{"compound": "In2S3", "space_group": "Cc", "expt.": "In2S3 (I41/amd): formation enthalpy -82.8 kcal/mol (Knudsen mass spectrometry)", "method": "HSE06+D3", "heat of formation [eV atom⁻¹]": -0.66}
{"compound": "Hf5N4Pb2", "space_group": "P-6m2", "method": "r²SCAN", "mass per unit volume [g/cm3]": 12.79, "formation energy ΔE_cp relative to the most competing phases [meV per atom]": 64, "atomization energy per atom [eV atom⁻¹]": 6.51, "total DOS at the Fermi energy [per eV per atom]": 0.32}
{"compound": "Be2Ta", "space_group": "Fd-3m", "method": "r²SCAN", "average energy of a set of vacancies [eV]": 2.26}
{"compound": "AsPb2SbSr", "space_group": "R3m", "system": "(01-18) facet", "method": "r2SCAN+rVV10", "remark": "may be polar", "surface formation energy [J m-2]": 0.51}
{"compound": "FeB-type LaSi", "system": "(001) facet", "method": "r2SCAN+rVV10", "surface formation energy [J m-2]": 1.13}
{"compound": "Pd6SnY", "space_group": "Fm-3m", "system": "(111) facet", "method": "RPBE", "remark": "relaxed again to a volume 11% larger than its try's", "DFT (RPBE) adsorption energy for O* [eV]": 0.36, "*CO adsorption energy ΔE from RPBE [eV]": -1.40, "E_ads(O) − E_ads(CO) (RPBE) [eV]": 1.77}
{"compound": "Pb2Sb3O9F", "space_group": "R-3", "method": "HSE06+D3", "magnetization M [μ_B/atom]": 0.00}
{"compound": "Ni2TiRe2TeO14", "space_group": "R3", "method": "r2SCAN+U+rVV10", "compression modulus [GPa]": 55}